{"formula": "Zr2CN", "sg": "P4/mmm", "case": "(110) surface, 13.8 Å film", "xc": "PW91", "remark": "doubtful: it includes the strain energy of another functional's geometry", "surface energy [J/m²]": 1.42}
{"formula": "ZrTiO4", "sg": "I-4m2", "case": "(100) surface, 5.8 Å film", "xc": "DFT-PBEsol", "remark": "doubtful: it includes the strain energy of another functional's geometry", "surface energy [J/m²]": 0.87}